{"compound": "GeO2", "space_group": "P42/mnm", "system": "P migration by the interstitial mechanism, rutile, charge +5", "method": "HSE06", "remark": "r2SCAN's barrier changed by +0.40 eV from the smaller supercell to the larger, so it may not be converged in the cell's size", "migration barrier along [0 0 1] [eV]": 1.67}